Calculated properties

compound	symmetry	system	functional	atomic volume [Å3/atom]
Th₂PtAu₃	No. 187	-	MACE-MPA-0 (machine-learned potential)	22.7
Co₃Ni₄Cu	No. 99	ε_[100] = -1%, uniaxial	EAM (force field)	11.1